We ran AM05 on HfZrTi₄N₆ in Cm (remark: doubtful: it includes the strain energy of another functional's geometry) and found that its energy of mixing from HfTi2N3 and ZrTi2N3 in the C2/m structure is 0.500 meV/atom.